Simulation summary

nitrogen-doped polar orthorhombic ZrO2 (space group Pca2_1), N on 3.12% of anion sites, compensating V_O on 1.56% of O sites, constrained to polar-phase (001) (ε_biaxial = +2%), own most stable orientation, Zr32O61N2 per cell by r2SCAN+rVV10 (remark: not checked against measurements) => smallest pseudocubic lattice constant 5.006 Å, intermediate axis length of the pseudocubic unit cell 5.166 Å, longest pseudocubic lattice constant 5.372 Å
V segregated at the Σ5 (210)[001] symmetric tilt grain boundary in bcc Mo, 1 solute atom per 0.89 nm² by r²SCAN (remark: only its sign was checked against measurements; the fracture surfaces are metastable) => Rice-Wang embrittlement energy per solute atom, signed negative for embrittlers and positive for cohesion enhancers, solute not redistributed after cleavage 0.00 eV, change in ideal work of separation per area, solute remaining where cleavage leaves it 0.00 J m-2
gaseous MoO2Cl(OtBu), name: (tert-butoxo)chlorodioxomolybdenum by binary-encounter-Bethe (BEB) theory on G0W0 levels//ωB97X-D3(BJ) (remark: not checked against measurements) => electron-impact total ionization cross section (TICS) at 12 eV 0.134 Å², electron-impact total ionization cross section (TICS) at 15 eV 1.92 Å², electron-impact total ionization cross section (TICS) at 20 eV 6.95 Å², electron-impact total ionization cross section (TICS) at 30 eV 14.4 Å², electron-impact total ionization cross section (TICS) at 50 eV 21.0 Å², electron-impact total ionization cross section (TICS) at 70 eV 22.9 Å²
hydroxylated α-Al2O3(0001), with 15.3 bridging OH per nm², reaction O-H* + Al2Cl6 → O-Al2Cl5* + HCl (first ligand exchange), slab area 1.37 nm² per cell by RPBE//r2SCAN+rVV10 (remark: r2SCAN+rVV10 missed its lab check on barriers; a barrierless path may exist; a higher saddle may lie on the way; other bonds change too) => reverse barrier height measured from the adsorbed product state 0.66 eV
ZrO2 (amorphous), reaction Zr-O + CH3OH → Zr-OCH3 + H-O of one molecule with one Zr-O bond, one typical reaction site, bond length 2.38 Å, first shell of the attacked Zr: 6 O, of the leaving O: 4 Zr at 86°, 92° and 92° to the bond by r2SCAN+rVV10 (remark: this method missed its lab check on reaction energies; a learned potential made the glass; other bonds change too; the search is unsure in glasses with a metal; the molecule splits at another bond first) => ΔE_r with respect to the isolated gas molecule and the empty glass host (exothermic if < 0) 2.17 eV
the gas-phase ligand exchange Ti(C2H5)2F2 + Zn(C2H5)2 → Ti(C2H5)3F + Zn(C2H5)F by collision-limit rate theory on PW6B95-D3(BJ)//ωB97X-D3(BJ) (remark: not checked against measurements; no saddle was found, and the real rate may be far lower) => log10 rate constant (upper bound, cm3 molecule-1 s-1, 100 °C, high-P limit) -24.2, log10 rate constant (upper bound, cm3 molecule-1 s-1, 200 °C, high-P limit) -21.0, log10 rate constant (upper bound, cm3 molecule-1 s-1, 300 °C, high-P limit) -19.0, log10 rate constant (upper bound, cm3 molecule-1 s-1, 400 °C, high-P limit) -17.5
monoclinic HfO2, Mg–vacancy complex (Mg(Hf)–V(O)), at the O site with 3 Hf neighbors (average distance 2.08 Å), spin moment 0 μB in the 0 charge state and 1 μB in the -1 charge state, with the 0 charge state in a metastable structure by r²SCAN (remark: such values missed their lab check) => Franck–Condon relaxation energy in charge state 0 after a vertical transition from charge state -1 1.16 eV, Huang-Rhys parameter for charge state 0, from the relaxed geometry of charge state -1 37, effective phonon energy ħΩ in charge state 0, along the 0/-1 configuration coordinate 26 meV, Franck–Condon relaxation energy in charge state -1 after a vertical transition from charge state 0 1.08 eV, Huang-Rhys parameter for charge state -1, from the relaxed geometry of charge state 0 34, effective phonon energy ħΩ in charge state -1, along the 0/-1 configuration coordinate 26 meV
shorted ferroelectric capacitor of (001)-oriented ZrO2 (space group Pca2_1) with VO2-terminated SrVO3(001) electrodes, thickness 8 cation planes, electrode cubic perovskite SrVO3 matched to the film lattice, ideal abrupt monodomain model, polarization measured from the cubic fluorite reference by LDA on r2SCAN+rVV10 geometries (remark: the same calculation in HSE06 missed its lab check; the electrode is strained by up to 6.3%; an electrode reconstructed; sensitive to spin) => φ_Bn at the interface where P points from the electrode into the film 0.94 eV, hole barrier height for polarization directed toward the interface 1.52 eV
reaction NiCp(NO)* → Ni(cyclo[CCHCHCHCH])(NO)* + H* on Al-terminated NiAl(100) by optB88-vdW//rev-vdW-DF2 (remark: this method puts whole depositions too far uphill; an adsorbate's ring lies on the surface, and has nearly left its metal) => ΔE_rxn (species adsorbed separately) -0.30 eV
amorphous In-Ga oxide (In:Ga = 1:5), O atom (neighbours Ga at 1.88 Å (which has 5 O), Ga at 1.91 Å (5 O), Ga at 1.95 Å (5 O)), defect-free, quenched sample 8, 1 eV broadening, energy scale calibrated to ZnO's measured peak by r2SCAN with a full core hole (remark: not checked against measurements; a learned potential made the glass) => maximum cross-section σ_max of the 1st of 3 O K-edge absorption peaks 0.98 Mb, peak absorption cross section at the oxygen K edge (2nd peak out of 3) 0.87 Mb, O K-edge NEXAFS cross section at the 3rd of 3 maxima 0.82 Mb
amorphous Si3N4 slab bearing 4.3 NH2 and 4.3 NH per square nanometer of surface, etch step (*N)2(*NH)Si(OH) + H2O(g) + H2O(g) → (*N)2Si(OH)2···*NH2 + H2O(g) (H2O adding across the Si-N back bond (to *NH), with a second H2O as the proton's relay), at the reacting Si, whose initial neighbours O, N, N and N sit at 1.64, 1.71, 1.79 and 1.86 Å, lateral cell area 1.16 nm² by HSE06-D3(BJ)//r2SCAN+rVV10 (remark: not checked against measurements; its edge-sharing tetrahedra may be unusually reactive; one patch of a glass that a learned potential made; one site of one small amorphous model; other bonds change too; the surface is metastable, as it has a lower form) => net energy change from isolated reactants to isolated products -2.36 eV, reaction energy from separated reactants to adsorbed products -3.03 eV, energy required to desorb the volatile reaction product 0.67 eV
w-ZnS:Mg with Mg at 4.17% of cation sites, fully relaxed, single Zn46Mg2S48 SQS, single domain by r2SCAN+rVV10 (remark: not checked against measurements) => piezoelectric coefficient d33 2.5 pm/V, piezoelectric coefficient d31 -1.6 pm/V, piezoelectric coefficient d15 -4.8 pm/V, d33,f (clamped film, along c) 1.52 pm/V
wurtzite AlN(0001) capacitor with Ru(0001) electrodes under short-circuit boundary conditions, 8 cation planes thick, hcp Ru strained to fit the film, abrupt single-domain model, with 1/3 N added for each outermost cation at its top interface, polarized toward the top interface by r2SCAN+rVV10 (remark: not checked against measurements; includes any change in the interface's reconstruction) => uncorrected N incorporation energy at the stoichiometric interface, referenced to N2 at 0 K -1.16 eV per N added
argutite (GeO2), Ni-for-Ge substitution (Ni(Ge)), spin magnetic moments of 0 and 1 μB in charge states 0 and -1, respectively by DD-r2SCAN (remark: such barriers missed their lab check, and real ones can be far lower) => Marcus barrier height for electron trapping at the defect with charge 0 1.58 eV, classical thermal barrier for hole capture from the 1D configuration-coordinate model, starting charge state -1 0.04 eV, hole capture barrier from Marcus theory (initial charge state -1) 0.03 eV
the reaction Ir(cod)(Cp)* → Ir(cyclo[CCH2CH2CHCHCH2CH2CH])(Cp)* + H* on Ir(211) precovered with 7.7 NH per nm², 1.82 nm² cell, cod: 1,5-cyclooctadiene by optB88-vdW//rev-vdW-DF2 (remark: the same calculation in rev-vdW-DF2 missed its lab check on clean surfaces' barriers; any barrier to entering the layer is left out) => apparent activation energy relative to the gas-phase reactant -0.12 eV
As2Se3 (amorphous), reaction As-Se + HF → As-F + H-Se of one molecule with one As-Se bond, at one As–Se–As linkage of 88°, 2.43 Å breaking bond selected for a low-energy final state, target As bonded to 3 Se, leaving Se to 2 As by transition-state theory on r2SCAN+rVV10 (remark: not checked against measurements; a learned potential made the glass; other bonds change too; the highest of 3 saddles; no tunnelling or back reaction) => log10 prefactor (s⁻¹, incl. ZPE term, 25 °C) 13.7, common logarithm of the rate constant in s⁻¹ at T = 400 °C, given a molecule neighboring the bond 2.0, base-10 logarithm of the per-bond reaction rate in s⁻¹ under equilibrium with the gas phase (p = 1 bar, T = 400 °C) -1.3, log10 prefactor (s⁻¹, incl. ZPE term, 400 °C) 12.9, common logarithm of the rate constant in s⁻¹ at T = 900 °C, given a molecule neighboring the bond 6.4, base-10 logarithm of the per-bond reaction rate in s⁻¹ under equilibrium with the gas phase (p = 1 bar, T = 900 °C) 1.9
ZB ZnS containing 4.17% calcium (cation basis), 0 GPa, Zn46Ca2S48 quasirandom supercell, single configuration by HSE06 on r2SCAN+rVV10 geometries (remark: not checked against measurements) => relative energy (wurtzite phase = 0) -0.8 meV per formula unit
an adlayer of dmbd on Al/Ru-terminated RuAl(110), 1.01 nm² cell, dmbd: 2,3-dimethylbutadiene by optB88-vdW//rev-vdW-DF2 (remark: not checked against measurements) => average adsorption energy per adsorbate at a coverage of 1.0 nm⁻² (negative if bound) -2.17 eV, average adsorption energy per adsorbate at a coverage of 2.0 nm⁻² (negative if bound) -1.74 eV, average adsorption energy per adsorbate at a coverage of 3.0 nm⁻² (negative if bound) -1.28 eV
H loss from SiH3N(CH3)2* to give SiH2N(CH3)2* and H* on the Si-terminated (112) facet of tetragonal-phase MoSi2 already carrying 8.1 Cl adatoms per nm², cell cross-section 1.24 nm^2 by optB88-vdW//rev-vdW-DF2 (remark: the same calculation in rev-vdW-DF2 missed its lab check on clean surfaces' barriers; the layer has a lower arrangement that the search missed; the saddle has no imaginary mode on a rigid slab; the surface itself rearranges; may include a further rebuilding of the surface) => apparent activation energy relative to the gas-phase reactant 0.78 eV
F(ads) on HfN(100), Hf/N-terminated by r2SCAN+rVV10//rev-vdW-DF2 (remark: the same calculation in rev-vdW-DF2 missed its lab check) => adsorption energy E_ads (negative = bound) -6.39 eV, E_form using HF gas and H2 gas as references -2.72 eV
Si on Ga's site with added H near the interface of Al2O3 on cation-terminated In0.5Ga0.5As(001), 3.7 Å into the In0.5Ga0.5As from interface 1, the upper cation-terminated (001) face of In0.5Ga0.5As against Al2O3 by HSE (remark: one site in one model) => net spin magnetic moment in charge state +1 1 μ_B, highest Hirshfeld atomic spin density, on As, q = +1 0.50 μ_B
(111) face of bare platinum, ordered monolayer of the amine C10H6F17N (R-NH2 → RNH2*, R = 1H,1H,2H,2H-perfluorodecyl) by BEEF-vdW on rev-vdW-DF2 geometries (remark: not checked against measurements; a small difference, which magnifies errors) => reaction energy per additional molecule as coverage goes from 2.50 to 3.00 nm⁻² (negative if favourable) -0.3 eV, reaction energy per additional molecule as coverage goes from 3.00 to 3.75 nm⁻² (negative if favourable) -1.6 eV
Sc–O bond cleavage by HCl in the scandium silicate cluster model Sc(OH)2(H2O)-OSi(OH)3 in aqueous solution, route starting with metal binding of the new group, in 1 M pre-associated etchant with 3 extra explicit solvent waters by ωB97M-V/SMD//B3LYP-D4 (remark: this method missed its lab check; includes the metal's uptake of water; the metal may hold too few waters; forms with a further bridge, which can be much lower, were left out) => relative electronic energy of the pre-reactive complex (separated reactants set to zero) -178.4 kJ/mol, ΔE_elec of TS1 (Sc-Cl formation) vs. separated reactants -145.4 kJ/mol, electronic energy change from the separated reactants to the first intermediate (metal bearing a new group other than water, bond still intact) -177.0 kJ/mol, relative electronic energy of TS2 (2 H transfers, separated reactants as zero) -120.0 kJ/mol, electronic energy, with respect to the isolated reactants, of the second intermediate with the bond unbroken and a new group other than H2O bound to the metal centre -144.6 kJ/mol, ΔE(TS3, Sc–O cleavage) relative to isolated reactants -120.4 kJ/mol
normal Hf-O bond in the near-interface region of HfSiO4 on Si(001), 1.4 Å into the amorphous HfSiO4 from interface 1, the upper (001) face of Si against HfSiO4, total charge 0, reaction: Hf-O + H2 → Hf-H + H-O by RPBE (remark: one path at one site in one model; not checked against measurements) => IS energy referenced to the separated reactants, neutral site and gas-phase H2 0.52 eV, saddle-point energy relative to the neutral site and H2 at infinite separation 3.19 eV, energy of the reaction-path end point relative to the neutral site and H2 at infinite separation 2.96 eV
InP in F-43m, no. 216, Si substituting for P at the In core of the full 60° dislocation, Burgers vector 1/2⟨110⟩, line along ⟨110⟩, glide plane (111), core structure: glide set, with a 5/7 ring and a single period, one defect per 16.7 Å of line by r²SCAN (remark: this method missed its lab check in Si; includes the potential of a charged line, which depends on the cell) => binding energy to the dislocation (positive = attractive) at a Fermi level 0.22 eV above the VBM 0.70 eV, binding energy to the dislocation (positive = attractive) at a Fermi level 0.89 eV above the VBM 0.70 eV
a single Pb adatom on monolayer 1T-ZrS2 by transition-state theory on r2SCAN+rVV10 (remark: this method missed its lab check on barriers; may depend on the cell and k-mesh) => site-to-site jump frequency per path along the easiest direction at 25 °C 240000 s⁻¹, site-to-site jump frequency per path along the easiest direction at 100 °C 5.7e+06 s⁻¹, site-to-site jump frequency per path along the easiest direction at 250 °C 2.1e+08 s⁻¹, site-to-site jump frequency per path along the easiest direction at 400 °C 1.6e+09 s⁻¹
HCOO(ads) on CO-precovered Rh(211) with a CO areal density of 9.4 × 10^14 cm⁻², cell cross-section 1.07 nm^2 by rev-vdW-DF2 => smallest bond length between O of the adsorbate and Rh of the surface 2.09 Å, r(O–C) within the adsorbate 1.27 Å, r(C–H) within the adsorbate 1.10 Å
gaseous SiOBr, name: bromooxosilicon by binary-encounter-Bethe (BEB) theory on G0W0 levels//ωB97X-D3(BJ) (remark: this method missed its lab check) => peak value of the total electron ionisation cross-section Q_ion 8.57 Å²
TiN(001)/monoclinic HfO2(010)/TiN(001) capacitor with excess oxygen (7.5 atoms/nm²), added O atom (bonded to 4 Ti at 2.01 to 2.31 Å; 0.3 Å into the electrode from the electrode's outer plane) at O on N's site (0.3 Å into the electrode from the electrode's outer plane) in a stack by r2SCAN ΔSCF (remark: atoms' shifts narrowly missed their lab check; one small model of the interface; the shift's zero is unsure by a few tenths of an eV; includes this model's interface dipole) => oxygen 1s core-electron binding energy relative to its average between 3 and 5.5 Å from the metal in defect-free monoclinic HfO2(010) -0.45 eV
zircon (O4SiZr), La–vacancy complex (La(Zr)–V(O)), charge 0, spin 1/2, about Cs symmetry, nucleus: O with 1 Si at 1.61 Å and 2 Zr at 2.15 to 2.31 Å, 1.61 Å from the atom with the most spin, mean of 2 alike by HSE (remark: this charge is never the stable one) => ¹⁷O principal hyperfine coupling constant (smallest in magnitude) -22.0 MHz, ¹⁷O principal hyperfine coupling constant (middle by magnitude) -22.5 MHz, ¹⁷O A-tensor eigenvalue of largest magnitude -51.9 MHz, A_iso^core(¹⁷O) 7.59 MHz
rutile (O2Ti), Os-for-Ti substitution (Os(Ti)), charge +2, S = 1, approximately C2h symmetry by PBEsol on HSE06 geometries => combined contribution of all oxygen atoms to the net spin magnetisation 0.69 electrons, combined contribution of all osmium atoms to the net spin magnetisation 1.13 electrons, combined contribution of all titanium atoms to the net spin magnetisation 0.18 electrons
gas-phase protolysis W((CH3)3CN)2(N(CH3)2)2 + N2H4 → W((CH3)3CN)2(N(CH3)2)(NH2NH) + HN(CH3)2 by transition-state theory with Eckart tunneling on PW6B95-D3(BJ)//ωB97X-D3(BJ) (remark: the same calculation in ωB97M-V missed its lab check on rates) => log10 k at 100 °C (high-pressure limit, k in cm³ molecule⁻¹ s⁻¹) -21.4, log10 k at 200 °C (high-pressure limit, k in cm³ molecule⁻¹ s⁻¹) -20.2, log10 k at 300 °C (high-pressure limit, k in cm³ molecule⁻¹ s⁻¹) -19.4, log10 k at 400 °C (high-pressure limit, k in cm³ molecule⁻¹ s⁻¹) -18.8